First-principles data

## LaPd3Au2 intermetallic (space group P6/mmm), lattice parameters set to SrPd3Au2 values
HSE06 results
calculated band gap E_g: 0.0 eV